Simulation summary

DFT-r2SCAN gives sodium interstitial at the Te-core 30-degree Shockley partial in zinc telluride ZnTe [F-43m] (b = 1/6⟨112⟩, ξ ∥ ⟨110⟩, slip plane (111), lowest-energy core configuration found, one defect every 17.3 Å along the line) a Na nearest-neighbour distance at the dislocation core (q = +1) of 2.98 Å, a Löwdin charge on Na at the dislocation core in charge state +1 of 0.58 e, a separation between the most favourable binding site and the centre of the dislocation core in charge state +1 of 2.8 Å and a Voronoi excess volume, before segregation, of its most favourable core site at charge +1 of 1.4 %.